Calculated properties

Zr4N3(100) surface (space group No. 139), 11.4 Å film | HSE06 | electronic DOS in a window of about ±0.2 eV centered on the Fermi energy: 0.364 states/eV per atom
MoRu2Co (space group P-6m2), (11-20) surface, 4.0 Å film | PBEsol+DMFT | largest persistent d-electron local moment in the paramagnet: 1.255 μ_B | max. d-shell μ_inst: 1.803 μ_B | quasiparticle mass enhancement: 2.634
Pt3Cu2(110) surface (space group No. 83), 17.2 Å film | r2SCAN | electronic DOS in a window of about ±0.2 eV centered on the Fermi energy: 0.875 states/eV per atom
CuSn4(100) surface (space group No. 125), 12.6 Å film | PBEsol | calculated E_gap: 0.0 eV